DFT results

[r2SCAN meta-GGA] Y2AuP2O [C2/m]: DOS(EF) (with SOC) = 0.05 per eV per atom